Ti3Te in Pm-3n, cubic
functional: MS-PBEl
enthalpy of formation: -0.39 eV per atom

HfSnSe2Te2 in C2/m, monoclinic
functional: HSE06 hybrid DFT
remark: doubtful: it includes the strain energy of another functional's geometry
enthalpy of formation: -0.70 eV per atom

YTi3N4 in P63/mmc
functional: r2SCAN meta-GGA
enthalpy of formation: -1.85 eV per atom

Fe2Ni12GaSn in I4/mmm, tetragonal
functional: DFT (PBEsol)
enthalpy of formation: -0.16 eV per atom

Pb2ZnTe3 in Immm, orthorhombic
functional: DFT (PBEsol)
enthalpy of formation: -0.25 eV per atom

HgSnBi2 in Pm-3m, cubic
functional: r2SCAN meta-GGA
enthalpy of formation: 0.20 eV per atom

Ag3Mn3VSe8 in R-3m, rhombohedral
functional: r2SCAN meta-GGA
enthalpy of formation: -0.59 eV per atom

TaNi7 in Fm-3m, cubic
functional: OFR2
remark: doubtful: it includes the strain energy of another functional's geometry
enthalpy of formation: -0.11 eV per atom

Hf4ZrSSe9 in P3m1, trigonal
functional: vdW-DF2
remark: doubtful: it includes the strain energy of another functional's geometry
enthalpy of formation: -1.38 eV per atom

MnFeCo2As2 in Pmc21, orthorhombic
functional: r2SCAN meta-GGA
remark: doubtful: it includes the strain energy of another functional's geometry
enthalpy of formation: -0.18 eV per atom

NaZnPbSb in F-43m
functional: vdW-DF3-opt2
enthalpy of formation: -0.04 eV per atom

Ag2HgSnS4 in Ama2, orthorhombic
functional: r2SCAN meta-GGA
enthalpy of formation: -0.30 eV per atom

W2MoGe6 in C222, orthorhombic
functional: vdW-DF2
enthalpy of formation: 0.42 eV per atom

C22H12Se4 in P-1, triclinic
functional: HSE06+D3(BJ)
remark: doubtful: it includes the strain energy of another functional's geometry
enthalpy of formation: 0.12 eV per atom

AgMnAuAsTe4 in I-4, tetragonal
functional: BEEF-vdW
enthalpy of formation: -0.02 eV per atom

VWS3Se in P3m1
functional: r²SCAN+D3(BJ)
enthalpy of formation: -0.94 eV per atom